1. tetragonal SnGa2In (space group No. 129): TM (remark: doubtful) density of states within about 0.2 eV of the Fermi energy 0.520 states/eV per atom
2. cubic RhRuMgSi (110) surface (space group No. 216), 10.5 Å thick: HSE06 density of states within about 0.2 eV of the Fermi energy 0.258 states/eV per atom
3. tetragonal Pd2PrSi2 (space group No. 139): SCAN+rVV10 (remark: not the ground state) density of states within about 0.2 eV of the Fermi energy 0.653 states/eV per atom, spin polarisation of the electronic states near the Fermi level 13.21 %, largest single-site spin moment (m_max) 1.927 μ_B
4. Co2TiSi, slab model of the (110) surface, approx. thickness 8 Å, Rh instead of the outermost Co: SOGGA (remark: doubtful) density of states within about 0.2 eV of the Fermi energy 0.654 states/eV per atom, largest single-site spin moment (m_max) 0.636 μ_B
5. orthorhombic Ni2PtB (001) surface (space group No. 63), 10.5 Å thick: r²SCAN+rVV10 density of states within about 0.2 eV of the Fermi energy 0.575 states/eV per atom
6. tetragonal Ni2Ce2Mg (100) surface (space group No. 127), 7.4 Å thick: PBEsol density of states within about 0.2 eV of the Fermi energy 2.519 states/eV per atom, spin polarisation of the electronic states near the Fermi level 50.06 %, largest single-site spin moment (m_max) 0.697 μ_B
7. Rh2Pt3 (space group I4/mmm), (101) surface, 8.1 Å film: HSE06 density of states within about 0.2 eV of the Fermi energy 1.061 states/eV per atom
8. hexagonal CuSrGe (11-20) surface (space group No. 194), 6.2 Å thick: LDA density of states within about 0.2 eV of the Fermi energy 0.680 states/eV per atom
9. HfSnSe2Te2 (space group C2/m): HSE06 density of states within about 0.2 eV of the Fermi energy 0.315 states/eV per atom
10. Pt4Cu5 (space group I4/mmm), (001) surface, 7.6 Å film: GAM density of states within about 0.2 eV of the Fermi energy 0.843 states/eV per atom
11. Ru2WTa3, slab model of the (101) surface, slab thickness ca. 9 Å, Miller indices {310} in the underlying cubic lattice, Co substitution at the outermost Ru positions: PBEsol density of states within about 0.2 eV of the Fermi energy 0.939 states/eV per atom, spin polarisation of the electronic states near the Fermi level 3.14 %, largest single-site spin moment (m_max) 0.250 μ_B
12. SrPd2Ga (space group P63/mmc): r²SCAN density of states within about 0.2 eV of the Fermi energy 0.431 states/eV per atom
13. tetragonal Nb2TiHfGe2 (100) surface (space group No. 107), 3.8 Å thick: PBEsol density of states within about 0.2 eV of the Fermi energy 1.412 states/eV per atom
14. tetragonal NbSiSb (100) surface (space group No. 129), 5.4 Å thick: HSE06 density of states within about 0.2 eV of the Fermi energy 0.432 states/eV per atom
15. orthorhombic InBa (001) surface (space group No. 63), 8.2 Å thick: PBEsol density of states within about 0.2 eV of the Fermi energy 0.739 states/eV per atom
16. trigonal Zn2LaSrSi2 (11-20) surface (space group No. 164), 8.4 Å thick: HISS density of states within about 0.2 eV of the Fermi energy 0.319 states/eV per atom